1. Ca3Ag3AsP2 [P-6, hexagonal]: DFT-LDA E_form -0.86 eV per atom
2. Ba2MoW5Se6 [Pm, monoclinic]: optPBE-vdW theoretical band gap Eg 0.00 eV
3. SrCaAuAl [Amm2], (010) surface, 8.7 Å film: DFT (PBEsol) surface energy per unit area 0.68 J/m^2
4. NaCl-type neptunium monosulfide, (001) face, 13.5 Å film: PBEsol+D4 surface energy per unit area 1.55 J/m^2
5. Co2Al3 [P-3m1]: r2SCAN meta-GGA cell volume per atom 13.3 Å^3/atom
6. Co2Al5 [P63/mmc, hexagonal], point defect Mo_{Al} (next to 6 Al and 6 Co), 1 in 20: DFT (PBEsol) energy of substitution 1.55 eV
7. Mg5Pt20Zn13Sn2 [I4, tetragonal], close pair: PET-OMat-S (machine-learned potential) pair interaction energy (negative = attractive) 0.326 eV
8. BeZnCd8S4Te6 [Pm, monoclinic]: HLE17 average electron effective mass 0.17 mₑ